DFT results

ZrHfS2Se2 (P-3m1, no. 164), neutral S-on-Se antisite defect (SSe), 24-atom cell
functional: r²SCAN0
calculated widest band gap in the vicinity of the Fermi level: 1.891 eV
calculated electronic gap between occupied and empty levels: 1.891 eV

Ga2AlAs3 (P-4m2, no. 115)
functional: PBEsol
calculated widest band gap in the vicinity of the Fermi level: 0.824 eV
calculated electronic gap between occupied and empty levels: 0.824 eV